{"compound": "tetragonal Ta₂Si", "space_group": "I4/mcm", "system": "isolated [100] nanowire with a diameter of 0.45 nm, made, 6-atom Ta₄Si₂ repeat unit", "method": "DFT-r2SCAN", "remark": "this method missed its lab check on elements' work functions", "work function [eV]": 3.80}
{"compound": "tetragonal Al₃Zr", "space_group": "I4/mmm", "system": "unsupported (001) film with a thickness of 1.08 nm, made, D0_23 structure, 7-layer slab, both surfaces Al-terminated, cut plane 2.14 Å above the next mixed Al/Zr layer", "method": "RPBE on rescaled r2SCAN geometries", "remark": "this method missed its lab check on elements' work functions", "work function [eV]": 4.23}
{"compound": "an adlayer of RuCp on Al/Ru-terminated RuAl(110)", "system": "1.77 nm² cell", "method": "rev-vdW-DF2", "work function (0.6 per nm²) [eV]": 4.46, "mean Bader charge per adsorbate (0.6 per nm²) [e]": -0.33, "work function (1.1 per nm²) [eV]": 4.21, "mean Bader charge per adsorbate (1.1 per nm²) [e]": -0.39, "work function (1.7 per nm²) [eV]": 4.06, "mean Bader charge per adsorbate (1.7 per nm²) [e]": -0.40}
{"compound": "cubic PtAl₂", "space_group": "Fm3̄m", "system": "unsupported (110) film with a thickness of 1.46 nm, made, thickness of 7 atomic planes", "method": "PBEsol on rescaled r2SCAN geometries", "remark": "this method missed its lab check on elements' work functions", "work function [eV]": 4.59}
{"compound": "cubic ZrN", "space_group": "Fm3̄m", "system": "isolated [100] nanowire with a diameter of 1.03 nm, made, 32-atom Zr₁₆N₁₆ repeat unit", "method": "PBEsol on rescaled r2SCAN geometries", "remark": "this method missed its lab check on elements' work functions", "work function [eV]": 2.35}
{"compound": "clean Rh(111) surface after uptake of 1.3 I atoms/nm²", "system": "cell area 0.75 nm²", "method": "r2SCAN+rVV10", "remark": "its electronic state is in doubt; r2SCAN+rVV10's magnetism here may be an artefact; this method missed its lab check on level shifts", "work function [eV]": 4.85, "change in work function from the unmodified surface [eV]": -0.39}
{"compound": "tetragonal Al₃Ti", "space_group": "I4/mmm", "system": "unsupported (112) film with a thickness of 0.91 nm, made, D0₂₂ structure, 4 atomic layers", "method": "RPBE on rescaled r2SCAN geometries", "remark": "this method missed its lab check on elements' work functions", "work function [eV]": 4.08}
{"compound": "tetragonal W₂N", "space_group": "I4₁/amd", "system": "isolated [100] nanowire with a diameter of 0.8 nm, made, 18-atom W₁₂N₆ repeat unit", "method": "PBEsol on rescaled r2SCAN geometries", "remark": "this method missed its lab check on elements' work functions; partly reconstructed from the ideal cut", "work function [eV]": 4.21}
{"compound": "clean Au(100) surface after uptake of 17.8 Cl atoms/nm²", "system": "cell area 1.34 nm²", "method": "r2SCAN+rVV10", "remark": "a lower structure may exist; a rebuilt layer, which a real surface needn't reach; this method missed its lab check on level shifts", "work function [eV]": 7.11, "change in work function from the unmodified surface [eV]": 1.98}
{"compound": "initially bare Pd(111), after adsorbing 11.4 F per nm²", "system": "0.79 nm² cell", "method": "RPBE//r2SCAN+rVV10", "remark": "a rebuilt layer, which a real surface needn't reach; its electronic state is in doubt; r2SCAN+rVV10 missed its lab check on level shifts; r2SCAN+rVV10's magnetism here may be an artefact", "work function [eV]": 6.38, "change in work function from the unmodified surface [eV]": 1.36}
{"compound": "trigonal Pt₂Al₃", "space_group": "P3̄m1", "system": "isolated [0001] nanowire with a diameter of 0.44 nm, made, 5-atom Al₃Pt₂ repeat unit", "method": "PBEsol on rescaled r2SCAN geometries", "remark": "this method missed its lab check on elements' work functions", "work function [eV]": 4.38}
{"compound": "orthorhombic ZrSi₂", "space_group": "Cmcm", "system": "isolated [100] nanowire with a diameter of 0.59 nm, made, 6-atom Zr₂Si₄ repeat unit", "method": "RPBE on rescaled r2SCAN geometries", "remark": "this method missed its lab check on elements' work functions", "work function [eV]": 3.70}
{"compound": "clean TiN(100) surface after uptake of 8.4 I atoms/nm²", "system": "cell area 0.71 nm²", "method": "rev-vdW-DF2//r2SCAN+rVV10", "work function [eV]": 5.08, "change in work function from the unmodified surface [eV]": 1.89}
{"compound": "cubic Ni", "space_group": "Fm3̄m", "system": "unsupported (100) film with a thickness of 1.73 nm, made, thickness of 10 atomic planes", "method": "DFT-PBEsol", "remark": "this method missed its lab check on elements' work functions", "work function [eV]": 5.05}
{"compound": "an adlayer of N(CH3)3 on Al/Cu-terminated θ-CuAl2(101)", "system": "1.41 nm² cell", "method": "rev-vdW-DF2", "work function (0.7 per nm²) [eV]": 3.69, "mean Bader charge per adsorbate (0.7 per nm²) [e]": -0.09, "work function (1.4 per nm²) [eV]": 3.03, "mean Bader charge per adsorbate (1.4 per nm²) [e]": -0.11, "work function (2.1 per nm²) [eV]": 2.61, "mean Bader charge per adsorbate (2.1 per nm²) [e]": -0.13}
{"compound": "Ru2Al3", "space_group": "I4/mmm", "system": "free-standing 0.77 nm diameter [110] nanowire, 15 atoms per repeat, as Al9Ru6", "method": "RPBE on rescaled r2SCAN geometries", "remark": "this method missed its lab check on elements' work functions", "work function [eV]": 4.10}
{"compound": "OsAl", "space_group": "Pm-3m", "system": "free-standing 0.85 nm thick (110) film, 4 atomic layers", "method": "PBEsol on rescaled r2SCAN geometries", "remark": "this method missed its lab check on elements' work functions", "work function [eV]": 4.95}
{"compound": "F-covered (7.7 per nm²) rearranged C54-TiSi₂(001), starting from the bare surface", "system": "cell area 1.57 nm²", "method": "rev-vdW-DF2//r2SCAN+rVV10", "remark": "a rebuilt layer, which a real surface needn't reach", "work function [eV]": 5.04, "change in work function from the unmodified surface [eV]": 0.46}
{"compound": "Ti", "space_group": "P63/mmc", "system": "free-standing 1.07 nm diameter [0001] nanowire, 24 atoms per repeat", "method": "DFT-r2SCAN", "remark": "this method missed its lab check on elements' work functions; magnetic here, unlike the bulk, perhaps spuriously", "work function [eV]": 3.45}
{"compound": "CO adlayer on the Ir(100) surface", "system": "A = 1.19 nm²", "method": "rev-vdW-DF2", "work function (0.8 per nm²) [eV]": 5.89, "mean Bader charge per adsorbate (0.8 per nm²) [e]": -0.13, "work function (3.4 per nm²) [eV]": 6.12, "mean Bader charge per adsorbate (3.4 per nm²) [e]": -0.13, "work function (6.7 per nm²) [eV]": 6.39, "mean Bader charge per adsorbate (6.7 per nm²) [e]": -0.13}
{"compound": "RhSi", "space_group": "P213", "system": "free-standing 1.3 nm diameter [111] nanowire, 84 atoms per repeat, as Rh42Si42", "method": "PBEsol on rescaled r2SCAN geometries", "remark": "this method missed its lab check on elements' work functions; partly reconstructed from the ideal cut", "work function [eV]": 4.74}
{"compound": "cubic HfN", "space_group": "Fm3̄m", "system": "unsupported (100) film with a thickness of 1.13 nm, made, thickness of 5 atomic planes", "method": "RPBE on rescaled r2SCAN geometries", "remark": "this method missed its lab check on elements' work functions", "work function [eV]": 2.11}
{"compound": "cubic OsSi", "space_group": "Pm3̄m", "system": "unsupported (100) film with a thickness of 1.03 nm, made, 7-layer slab, Si-terminated on both sides", "method": "RPBE on rescaled r2SCAN geometries", "remark": "this method missed its lab check on elements' work functions", "work function [eV]": 5.01}